First-principles data

Crystal; Functional; Remark; Result
W(110) in contact with Sr-terminated SrVO₃(001) (cubic perovskite structure); r²SCAN+rVV10; the interface didn't stay intact; "interface separation energy 1.35 J/m^2; interfacial work of adhesion (bounded above by 2γ of the metal) 1.35 J/m^2; Young contact angle θ_Y 131 deg; interfacial spacing d 2.28 angstrom"
P4/nmm NdSF(001) on F-43m CdSe(100); r²SCAN+rVV10; -; "work of separation per unit area 0.31 J/m^2; shortest film–substrate distance 2.77 angstrom; interface dipole (ID) -0.46 eV"